Task: estimate the r2SCAN+rVV10 result for Sr4Sb2O [P21/m, monoclinic].
Answer: hole mass 19° off the c-axis 0.21 m₀, hole effective mass at 19° from the normal to the bc plane 1.6 m₀ and hole effective mass along b 2.0 m₀

Q: What does DFT (r2SCAN) give for Rb2Zn3S4 [Ibam]?
A: The mh* (∥ a) is 1.7 m₀, the hole effective mass along b is 2.0 m₀ and the hole effective mass along the c axis is 4.3 m₀.

Task: estimate the DFT (r2SCAN) result for Ca7V3N9 [P21/m].
Answer: hole effective mass at 3° from the normal to the bc plane 1.2 m₀, hole mass 3° off the c-axis 12 m₀ and hole effective mass along b 12 m₀

Q: What does r2SCAN+rVV10 give for TcPb3O6 [Cmc21, orthorhombic]?
A: The mh* (∥ a) is 3.0 m₀, the hole effective mass along b is 15 m₀ and the hole effective mass along the c axis is 46 m₀.

Task: estimate the r2SCAN+U result for Rb2UF6 [Immm].
Answer: mh* (∥ a) 7.3 m₀

Task: estimate the r2SCAN+rVV10 result for FeRbTe2 [C2/c, monoclinic].
Answer: hole mass 12° off the c-axis 0.52 m₀, hole effective mass along b 0.87 m₀ and hole effective mass at 12° from the normal to the bc plane 3.6 m₀

Task: estimate the r2SCAN+rVV10 result for W2MoSe2S4 [P3m1].
Answer: mh (∥ ab) 0.54 m₀ and hole effective mass along the c axis 9.8 m₀

Q: What does r2SCAN+U+rVV10 give for KNaWBr6 [P-31c]?
A: The mh (∥ ab) is 2.5 m₀ and the hole effective mass along the c axis is 3.0 m₀.

Q: What does r2SCAN+rVV10 give for C10H9N3O2 [P-1, triclinic]?
A: The hole eff. mass (14° from a) is 2.6 m₀, the m*h (9° off [1−11]) is 4.9 m₀ and the hole effective mass mh* at 20° from the b* axis is 10 m₀.

Task: estimate the DFT (r2SCAN) result for Cu4Te5O12Cl4 [P4/n, tetragonal].
Answer: mh (∥ ab) 28 m₀ and hole effective mass along the c axis 5.2 m₀

Q: What does r2SCAN+rVV10 give for Cs3U2NpS9 [P-3m1]?
A: The mh (∥ ab) is 0.94 m₀ and the hole effective mass along the c axis is 3.4 m₀.

Q: What does DFT (r2SCAN) give for PuCeCa2N4 [P2/m, monoclinic]?
A: The hole mass 10° off the c-axis is 0.63 m₀, the hole effective mass along b is 0.95 m₀ and the hole effective mass at 10° from the normal to the bc plane is 3.3 m₀.

Task: estimate the r2SCAN+U result for post-perovskite ferric oxide [Cmcm, orthorhombic].
Answer: hole effective mass along the c axis 0.73 m₀, hole effective mass along b 1.1 m₀ and mh* (∥ a) 1.4 m₀

Q: What does r2SCAN+rVV10 give for Cu2RbI3 [Cmcm, orthorhombic]?
A: The hole effective mass along the c axis is 4.9 m₀, the hole effective mass along b is 7.3 m₀ and the mh* (∥ a) is 9.2 m₀.

Q: What does r2SCAN+rVV10 give for C7H8Br2Pd [Pnma, orthorhombic]?
A: The hole effective mass along b is 1.1 m₀ and the mh* (∥ a) is 18 m₀.

Task: estimate the DFT (r2SCAN) result for TiAgTeO6 [C2/c, monoclinic].
Answer: hole effective mass at 19° from the c* axis 2.5 m₀, hole eff. mass (19° from a) 3.4 m₀ and hole effective mass along b 3.5 m₀